- low-density amorphous structure of InGaZnO4 at 5.24 grams per cubic centimetre, O atom (bonded to 1 In and 2 Ga at 1.83 to 2.20 Å), defect-free, quenched sample 3: HSE06 on r²SCAN geometries (remark: such values missed their lab check; a learned potential made the glass) C_Q(¹⁷O) 6.62 MHz